Computed values

| crystal | symmetry | case | theory | result |
|---|---|---|---|---|
| NbAu3 | P63/mmc | on the lattice of NbPd3 | WC | density of states within about 0.2 eV of the Fermi level 1.088 states/eV per atom |
| ZnCaCs$_2$As$_2$ | P-4m2, no. 115 | - | HSE06 | lattice constant a 4.768 Å; lattice constant c 8.680 Å; density 4.385 g/cm³; mean distance to the nearest neighbour 3.123 Å; mean distance from Zn to its 4 nearest neighbours 2.832 Å |